Calculated properties

compound & symmetry & system & functional & remark & result \\
\hline
SrGaAlS$_4$ & P4/nbm, No. 125 & nitrogen substituting for sulfur & r2SCAN with HSE06 band edges & - & acceptor level (0/−) above E$_v$ 1.42 eV; acceptor level (0/−) below E$_c$ 2.32 eV \\
BaB2Se4 & Cccm & interstitial B & r2SCAN+rVV10 with HSE06 band edges & further charges may be stable & transition level (+/−) above E$_v$ 1.54 eV; transition level (+/−) below E$_c$ 1.00 eV \\